formula  symmetry  functional  result
CaCuCrS3  P21/m, #11  r2SCAN shifted to the HSE06 gap  principal refractive index at 589 nm (23° from a) 3.03; refractive index along the b axis at 589 nm 3.11; 589 nm refractive index for polarization 38° off the c-axis 3.37
C10H2F4  P21/c, #14  r2SCAN+rVV10 shifted to the HSE06 gap  principal refractive index at 589 nm (46° from a) 1.56; refractive index along the b axis at 589 nm 1.84; 589 nm refractive index for polarization 35° off the c-axis 2.36
C16H20MnN10O4S2  P-1, #2  r2SCAN+rVV10 shifted to the HSE06 gap  589 nm refractive index for polarization 52° off the c-axis 1.51; 589 nm refractive index for polarization 57° off the c-axis 1.83; principal refractive index at 589 nm (32° from a) 2.11
C12H8N2O9P2VZn2  P-1, #2  r2SCAN+rVV10 shifted to the HSE06 gap  principal refractive index at 589 nm (33° from a) 1.57; 589 nm refractive index for polarization 33° off the c-axis 1.87; refractive index for 589 nm light polarised at an angle of 46° to the b-axis 1.96
RaAl2Si2O8  P-3, #147  r2SCAN shifted to the HSE06 gap  index of refraction at 589 nm for light polarized perpendicular to the c-axis 1.57; c-axis refractive index at 589 nm 1.58
CH5N7O3  C2/c  r2SCAN+rVV10 shifted to the HSE06 gap  principal refractive index at 589 nm (10° from a) 1.58; refractive index along the b axis at 589 nm 1.69; refractive index n for 589 nm light polarised almost normal to the a–b plane 1.81
Na3Y2TiTe6  C2/m  r2SCAN+rVV10 shifted to the HSE06 gap  refractive index n for 589 nm light polarised almost normal to the a–b plane 2.64; refractive index along the b axis at 589 nm 2.83; principal refractive index at 589 nm (10° from a) 2.88
RbZnIn2Br5  I4/mcm  r2SCAN+rVV10 shifted to the HSE06 gap  index of refraction at 589 nm for light polarized perpendicular to the c-axis 2.34; c-axis refractive index at 589 nm 2.24
KCuSc2S4  Cmcm, #63  r2SCAN shifted to the HSE06 gap  refractive index along the a axis at 589 nm 2.87; refractive index along the b axis at 589 nm 2.78; c-axis refractive index at 589 nm 2.98
BaSn2O3  C2/c  r2SCAN shifted to the HSE06 gap  589 nm refractive index for polarization 32° off the c-axis 2.48; principal refractive index at 589 nm (32° from a) 2.74; refractive index along the b axis at 589 nm 2.75
AgCoIrF6  P-31c, #163  r2SCAN+U shifted to the HSE06 gap  index of refraction at 589 nm for light polarized perpendicular to the c-axis 1.69; c-axis refractive index at 589 nm 1.64
Sr2SnO(PO4)2  C2/c, #15  r2SCAN shifted to the HSE06 gap  589 nm refractive index for polarization 19° off the c-axis 1.72; principal refractive index at 589 nm (50° from a) 1.73; refractive index along the b axis at 589 nm 1.74
CoSb2F8  C2/m  r2SCAN+U+rVV10 shifted to the HSE06 gap  principal refractive index at 589 nm (23° from a) 1.59; refractive index along the b axis at 589 nm 1.64; 589 nm refractive index for polarization 36° off the c-axis 1.66
Li4Cr3Sn2V3O16  P1, #1  r2SCAN+U shifted to the HSE06 gap  589 nm refractive index for polarization 11° off the c-axis 2.12; refractive index for 589 nm light polarised at an angle of 26° to the b-axis 2.21; principal refractive index at 589 nm (55° from a) 2.59
Er(NO3)3  P21/c, #14  r2SCAN+rVV10 shifted to the HSE06 gap  refractive index along the b axis at 589 nm 1.68; principal refractive index at 589 nm (36° from a) 1.69; 589 nm refractive index for polarization 39° off the c-axis 1.81
V6O7F5  P1, #1  r2SCAN+U shifted to the HSE06 gap  principal refractive index at 589 nm (42° from a) 1.83; 589 nm refractive index for polarization 52° off the c-axis 2.21; refractive index for 589 nm light polarised at an angle of 36° to the b-axis 2.93